DFT results

Calculations on a C atom (in C14H16Ru; bonded to H, 2 C and Ru; one of 5 alike) of reacted Ru(EtCp)2 (split into C14H16Ru (on Ru) and 2 × H (on Ru)) on clean Ru(0001) (coverage 0.99 per nm²) with RPBE ΔSCF on r²SCAN+rVV10 geometries (remark: its lab check passed, but had no case like this; other products may be lower) yield a C 1s binding energy (referenced to the Fermi level, calibrated to one measured line) of 284.32 eV.
Calculations on a C atom (in C4H10Al; bonded to 3 H and C; one of 2 alike) of the adsorbed product of the step Si-H* + AlEt3 → Si-AlEt2* + C2H6 on H-terminated Si(100)-(2×1) (one H per dimer atom) (coverage 0.85 per nm²) with HSE06 ΔSCF on r²SCAN+rVV10 geometries (remark: its lab check passed, but had no case like this; the product may have lower forms) yield a C 1s binding energy (referenced to the vacuum level of the adsorbate-free surface, calibrated to one measured line) of 289.50 eV.